{"formula": "amorphous InGaZnO4 generated with a cooling rate of 270 K/ps", "case": "O atom (bonded to 1 In and 2 Ga; 2.73 Å from the defect) at an O vacancy holding one H (charge +1; as H on metal; the missing O was bonded to 1 In, 1 Ga and 1 Zn; nearest metals Ga at 1.8 Å, Zn at 1.9 Å, In at 2.2 Å, Zn at 3.2 Å and Ga at 3.2 Å)", "xc": "HSE06 on r²SCAN geometries", "remark": "such values missed their lab check; a learned potential made the glass", "¹⁷O quadrupole coupling C_Q (eQV_zz/h) [MHz]": 5.32}
{"formula": "methylated a-SiO2 slab modeling SiOCH, bearing 2.8 Si-CH3 groups and 1.4 OH groups per nm²", "case": "reaction O-H* + Ru(EtCp)(NC4H4) → O-Ru(EtCp)* + pyrrole (Ru(EtCp)(NC4H4) = (ethylcyclopentadienyl)(pyrrolyl)ruthenium) at a full inhibitor layer of bis(dimethylamino)dimethylsilane (bound by SiMe2(NMe2)2 + H* → SiC4H12N* + C2H7N; 0.7 per nm²), 1.45 nm² cell", "xc": "r²SCAN+rVV10", "remark": "not checked against measurements; one patch of a glass that a learned potential made; the slab may have a lower form", "final-state energy with products adsorbed, relative to reactants at infinite separation [eV]": 0.52, "energy of the separated products relative to the separated reactants [eV]": 1.34}
{"formula": "amorphous HfO2 with 6.7 OH per nm²", "case": "tricarbonyl(trimethylenemethane)ruthenium adsorbed on a full inhibitor layer of trimethoxy(propyl)silane (bound by Si(nPr)(OMe)3 + H* → SiC5H13O2* + CH4O; 2.5 per nm²), less one molecule per cell,, 1.19 nm² cell", "xc": "optB88-vdW//r²SCAN+rVV10", "remark": "not checked against measurements; one patch of a glass that a learned potential made", "molecular adsorption energy (negative if bound) [eV]": -0.90}